Simulation summary

With DFT-PBEsol, we obtain for a neutral missing Sn atom (Va_Sn) in VSnO₄ (space group Cmmm) (supercell of 24 atoms) a total spin moment ms of the cell of 0.000 μ_B.

With DFT-PBEsol, we obtain for the Fe₃Ni₂(0001) surface (space group R-3m) (8.2 Å thin film) (remark: doubtful: it includes the strain energy of another functional's geometry) a surface energy of 2.56 J m⁻².

Calculations on Ti₃NbAl₂C₂ (space group P3m1) with DFT-PBE yield a ΔHf of -0.72 eV atom⁻¹.

With DFT (r2SCAN), we obtain for Ag₂PbSiS₄ (space group Aem2) (remark: doubtful: it includes the strain energy of another functional's geometry) a ΔHf of -0.40 eV atom⁻¹.